Simulation summary

Task: estimate the r2SCAN result for MnNi3Ga [Cmmm].
Answer: bulk modulus 175 GPa

Q: What does r2SCAN give for TiTa4Nb4 [I4/mmm]?
A: The bulk modulus is 176 GPa.

Q: What does r2SCAN give for Sr2CdWO6 [P21/c]?
A: The bulk modulus is 137 GPa.

Task: estimate the r2SCAN result for TiNbRe2 [Fm-3m].
Answer: bulk modulus 262 GPa